According to GGA-PBEsol, ScCu2GaO4 [C2/m] has an average electron effective mass of 0.48 m_0.
At the DFT-LDA level, InGaAlN3 [P63mc] shows an average electron effective mass of 0.16 m_0.